Co2RuMgC in P4/mmm, #123, -1.5% equibiaxial strain in (001) | PBEsol | lattice strain Δd/d_0 of the (001) planes 0.595 %
manganese aluminum boride MAB phase | optPBE-vdW | total magnetic moment per atom 0.1 μB per atom
MoSr3O6 in C2/m, #12, -1.5% axial strain in the [010] direction | PET-MAD-S 1.6 (machine-learned potential) | strain energy E_s 1.235 meV atom⁻¹ | uniaxial tensile stress (negative in compression) -1.796 GPa
RuScNaH6 in F-43m, #216 | PBEsol | single-crystal elastic constant C44 50.44 GPa | ν_H 0.226 | longitudinal acoustic velocity (polycrystalline average) 6.157 km/s | v_t (polycrystal) 3.663 km/s | Debye temperature (elastic) 597.3 K
In3NAs2 in P3m1, #156 | PET-OMat-S (machine-learned potential) | enthalpy of formation 0.0 eV atom⁻¹
perfluoropentacene in P21/c, #14, -3% equibiaxial strain in (010), other strain components zero | r2SCAN+rVV10 | m_h* (harmonic average over directions) 1.392 mₑ
PbSn3Ru2 in Fmm2, #42 | HSE06 (remark: without LO-TO splitting) | maximum zone-center phonon frequency (no LO-TO splitting) 225 1/cm
FeF4 in I-42m | rVV10 (remark: doubtful: the cell is unstable against strain in DFT) | single-crystal elastic constant C11 43.04 GPa | single-crystal elastic constant C12 -0.39 GPa | single-crystal elastic constant C13 6.38 GPa | single-crystal elastic constant C33 36.01 GPa | single-crystal elastic constant C44 6.36 GPa